DFT results

* Mg4S2SeTe (Cm): SG4 energy of formation -1.10 eV per atom